Calculated properties

Calculations on ordered Mg0.125Cd0.125Zn0.75O in Cm (-0.5% isotropic strain within the (001) plane) with PBEsol yield a calculated energy band gap of 0.79 eV.
With TPSS, we obtain for ordered Si0.5Sn0.5 in P6_3mc (+1% isotropic strain within the (0001) plane) (remark: doubtful: so small a gap may close between the k-points) a calculated energy band gap of 0.04 eV.
With r2SCAN, we obtain for CrFePtNi in Pmm2 (+1.5% isotropic strain within the (100) plane) a calculated energy band gap of 0.00 eV.
Calculations on PbBi6Te10 in R-3m (biaxially strained by -2.25% in the (0001) plane, cell otherwise fixed) with optB88-vdW yield a calculated energy band gap of 0.20 eV.